Simulation summary

We ran DFT (r2SCAN) on SrSnSi3O9 in P-6c2, hexagonal and found that its electron Fröhlich parameter αe is 2.74, its electron-polaron binding energy Eb is 164 meV, its m*_pol (electron) is 0.88 m_0 and its effective longitudinal optical phonon frequency is 57 meV. We ran DFT (r2SCAN) on Ge(SO4)2 in R3 and found that its electron Fröhlich parameter αe is 2.66, its electron-polaron binding energy Eb is 191 meV, its m*_pol (electron) is 1.1 m_0, its dimensionless Fröhlich hole–phonon coupling constant is 11.2 and its effective longitudinal optical phonon frequency is 69 meV.